Simulation summary

[PBEsol on r2SCAN geometries] hydroxylated α-Al2O3(0001), with 15.3 bridging OH per nm², one impact of a neutral 50 eV Ar atom, incident along the normal, on a line that passes 1.44 Å from H 0.8 Å above the top and 0.95 Å from O at the top, slab at 0 K, at the moment of the greatest force on the projectile (remark: not checked against measurements; one trajectory, not a mean): potential energy V (zero for the slab at rest with the projectile far away) = 11.72 eV
[RPBE on r2SCAN geometries] monoclinic HfO2(-111) after chlorination, with terminal and bridging Cl densities of 2.3 and 6.9 per nm², one impact of a neutral 15 eV Ar atom, impinging along the normal, 0.1 Å off the middle of the widest gap between top atoms, lateral distances 0.14 Å to O sitting 0.6 Å below the top and 1.89 Å to Hf sitting 0.1 Å below the top, 0 K slab, when the force on the projectile peaks (remark: not checked against measurements; one trajectory, not a mean): potential energy V (zero for the slab at rest with the projectile far away) = 9.62 eV
[r2SCAN] rearranged form of bare β-Si3N4(0001), one impact of a neutral 25 eV Ar atom, incident along the normal, aimed at a point 0.1 Å from the highest Si atom, on a line that passes 0.10 Å from Si 0.6 Å below the top and 1.66 Å from N at the top, slab at 0 K, at the moment of the greatest force on the projectile (remark: not checked against measurements; one trajectory, not a mean): potential energy V (zero for the slab at rest with the projectile far away) = 14.46 eV
[r2SCAN+rVV10 on r2SCAN geometries] free sheet of graphene, one impact of a neutral 25 eV Ar atom, incident along the normal, aimed at a point 0.1 Å from the highest C atom, on a line that passes 0.10 Å from C at the top and 1.36 Å from C at the top, slab at 0 K, at the moment of the greatest force on the projectile (remark: not checked against measurements; one trajectory, not a mean): potential energy V (zero for the slab at rest with the projectile far away) = 12.33 eV
[PBEsol on r2SCAN geometries] bare Si(100), with buckled dimers (p(2×2)), one impact of a neutral 50 eV Ar atom, incident along the normal, on a line that passes 1.31 Å from Si 0.7 Å below the top and 0.90 Å from Si 1.4 Å below the top, slab at 0 K, at the moment of the greatest force on the projectile (remark: not checked against measurements; one trajectory, not a mean): potential energy V (zero for the slab at rest with the projectile far away) = 18.80 eV